Y2AgGa9 in P4/mmm, neutral vacancy on the Ga sublattice (site 2 of 4), 24-atom cell | DFT-r2SCAN | N(E) within ~0.4 eV of E_F: 0.350 states/eV per atom
Nb4B2SnP in P-6m2 | DFT-r2SCAN | N(E) within ~0.4 eV of E_F: 0.351 states/eV per atom
Ni2ZrGe2 in P4/nmm | DFT (LDA) | N(E) within ~0.4 eV of E_F: 0.542 states/eV per atom
BaMg6Sn2 in P4/mmm | DFT-PBEsol | N(E) within ~0.4 eV of E_F: 0.341 states/eV per atom